Au2Cu2InSn in I4mm
functional: LDA
DOS within ~0.2 eV of E_F: 0.295 states/eV per atom

Nb2Se3 in P21/m, (010) surface, 5.2-Å-thick slab
functional: PBEsol
VBM depth below vacuum: 4.8 eV

Cr2VAs2I2 in C2/m, (001) surface, 12.2-Å-thick slab
functional: PBEsol
γ_surf: 0.1 J m-2

MgZnO2 in P3m1, (11-20) surface, 9.9-Å-thick slab
functional: SevenNet-0 (machine-learned potential)
γ_surf: 1.1 J m-2